Computed values

crystal  symmetry  system  method  remark  result  measured
SnPtIrSiSb  P4/nmm, #129  -  r²SCAN+rVV10  -  volume per atom 19.8 A^3/atom  -
Ni2CuBiO6  R3, #146  -  r²SCAN+U+rVV10  -  net magnetic moment μ 0.20 Bohr magnetons per atom  -
CuFeO5As  Pnnm, #58  -  r2SCAN  -  enthalpy of formation -1.31 eV/atom  -
Pd2Ti4La  P-3m1, #164  -  r2SCAN  -  net magnetic moment μ 0.00 Bohr magnetons per atom  -
lithium superoxide  Cccm, #66  -  r2SCAN  -  enthalpy of formation -0.94 eV/atom  -
RuMn3TiP4  Pmc21, #26  -  r²SCAN+rVV10  -  density 5.57 g/cm3; energy relative to competing phases 79 meV/atom; cohesive energy 4.73 eV/atom; Fermi-level density of states 0.44 per eV per atom  -
Mn3VTiZr  P63mc, #186  -  PBEsol  -  volume per atom 13.5 A^3/atom  -
V3Sn2S6(2-1-13)  R-3, #148  -  r2SCAN  perhaps lowered by a distortion  surface energy per unit area 0.41 J/m^2  -
V2SiO4(013)  Imma, #74  -  r2SCAN  may be polar  surface energy per unit area 1.45 J/m^2  -
AgAsSe3  P21/c  -  r²SCAN+rVV10  -  calculated band-gap energy 0.72 eV  -
NbBaRbO4  P21/c, #14  -  G0W0 with the Bethe-Salpeter equation (from r²SCAN)  -  calculated optical gap E_opt from G_0W_0 plus the Bethe-Salpeter equation 5.73 eV; lowest direct excitonic transition energy from G₀W₀ and the Bethe–Salpeter equation 5.73 eV; calculated electron–hole binding energy counted in the optical gap E_opt 0.92 eV  -
CuSrO2  Cmcm, #63  -  r²SCAN+U  -  net magnetic moment μ 0.00 Bohr magnetons per atom  -
WSnZnO6  Pbcn, #60  -  r²SCANh  -  volume per atom 11.2 A^3/atom  -
kesterite-type CZSiS  -  -  HSE06  -  calculated band-gap energy 2.99 eV  Cu2ZnSiS4 (orthorhombic, wurtzite-derived, Pmn21): band gap = 3.04 eV
GaSiBO5  P21/c, #14  -  r²SCAN+rVV10  -  enthalpy of formation -2.58 eV/atom  -
VFeO3  P21/c, #14  -  r²SCAN+U  -  net magnetic moment μ 0.60 Bohr magnetons per atom  VFeO3 (phase not stated): saturation moment per atom = 0.03 μB (4.2 K, at 11 kG, weak net moment, vibrating coil magnetometer)
Co3Te4  Fd-3m  double counting: fixed, bands: r2scan, kelvin: 600  r²SCAN+DMFT at 600 K with a fixed double counting  -  magnetic-ion share of the DMFT DOS at the gap edge where that share is smaller (0 if gapless or if a wide band sets the gap) 0.00 %  -
Sc4ZrN2  R3m  -  r2SCAN  -  calculated band-gap energy 0.00 eV  -
TiNiSiO5  C2/m, #12  -  r²SCAN+U  -  volume per atom 10.9 A^3/atom  -
CdGe2VO6  R3  -  r²SCAN+U  -  incompressibility 190 GPa  -
Ag3Mg3Sc4  Cmmm, #65  -  r2SCAN  -  calculated band-gap energy 0.00 eV  -
ordered Hf0.5Zr0.5Cr2  F-43m, #216  -  PBEsol  -  enthalpy of formation -0.07 eV/atom  -
HfLa2O5  P21/c, #14  -  HSE06  -  calculated band-gap energy 5.65 eV  -
NaFeCr2O8  C2/m  -  r²SCAN+U  -  enthalpy of formation -1.77 eV/atom  -